formula; space group; case; theory; remark; result
ordered Hf0.25Ti0.75Si; Pmn21; under biaxial strain of -0.5% in the (001) plane; DFT-LDA; -; "elastic strain energy 0.919 meV/atom; mean biaxial stress (tension positive) -1.826 GPa"
GaAlN2; R3m; R3m order with 25% unlike pairs; GGA-PBEsol; -; E_form -1.01 eV/atom
TaNbTiN3; Amm2; -; WC; doubtful: it includes the strain energy of another functional's geometry; E_form -1.38 eV/atom
YSc6AlN8; C2/m; -0.8% uniaxial strain parallel to [001]; PET-OMAD-S (machine-learned potential); -; cell volume per atom 11.2 Å3/atom
CoCu2Al; P4mm; -; PET-OMat-S (machine-learned potential); without LO-TO splitting; highest Γ-point phonon frequency 325 cm^-1
GdY2Zn4Sn4; Immm; -; PBE+U; -; "a 4.489 Å; unit cell dimension b 7.202 Å; lattice parameter c 15.65 Å"
TiTa5C6; P-3m1; -; PET-OMAD-S (machine-learned potential); -; cell volume per atom 10.8 Å3/atom
Cu2PBr; P3m1; -; PBEsol+D3; -; theoretical E_gap 0.00 eV
cubic perovskite cesium calcium bromide; -; -; TASK; doubtful; hole conductivity effective mass (directional harmonic mean) 1.593 m_e
Bi2CoAlO6; R3; -; vdW-DF-C09; doubtful: it includes the strain energy of another functional's geometry; E_form -1.78 eV/atom
Fe7Co3Pd3Ni; P4mm; under biaxial strain of +3.6% in the (001) plane; GGA-PBE; doubtful: the average over energy may be far from the value at the Fermi level itself, and can even change the other way; "density of states within about 0.4 eV of the Fermi energy 0.988 states/eV per atom; spin polarization near the Fermi level -70.51 %"
β-Ge3N4; P63/m; -; GGA-PBEsol; -; cell volume per atom 12.4 Å3/atom
La2Sc2SnSi; I4mm; +1% biaxial strain in the (001) plane; GGA-PBEsol; -; strain perpendicular to the (001) plane -0.660 %
K2NaNb3S9; P3m1; -; MACE-MPA-0+D3(BJ) (machine-learned potential); -; E_form -1.00 eV/atom
Cd6S2Se3Te; P31m; -; Stillinger-Weber (force field); -; B_0 54 GPa
NaLaHf2O6; I-42m; -; r²SCAN; doubtful; m_e* 1.25 m_e